Computed values

Formula, Symmetry, System, Functional, Remark, Result
ScNbC2, R-3m, -1% biaxial strain in the (0001) plane, PBEsol, -, lattice parameter a 3.144 Å; cell length c 15.88 Å; mass density 5.934 g cm⁻³; average distance from each atom to its closest neighbor 2.226 Å; shortest C–neighbor distance in the first coordination shell 2.206 Å; d_max from C to its first coordination shell 2.288 Å
ordered Hf0.5Ti0.5Se2, "P-4m2, #115", pressure: 6 GPa, PBEsol, -, volume change -5.796 %
SnSi3, P-4m2, -, r²SCAN, -, volume 23 Å³ per atom
InCuO, "Aem2, #39", -, MACE-MPA-0 (machine-learned potential), without LO-TO splitting, maximum zone-center phonon frequency (no LO-TO splitting) 604 cm^-1
In3GaSe2S2, "P3m1, #156", -, PET-OMat-S+D3(BJ) (machine-learned potential), without LO-TO splitting, maximum zone-center phonon frequency (no LO-TO splitting) 282 cm^-1
Ti7CoSi8, "Pm, #6", -, PBEsol, -, volume 14 Å³ per atom
ordered Ga0.5Al0.5P, "P3m1, #156", -, PBE+D3(BJ), -, volume 20 Å³ per atom
ordered Sn0.375Ge0.375Si0.25, "P3m1, #156", pressure: 6 GPa, GFN1-xTB (tight binding), -, volume 25 Å³ per atom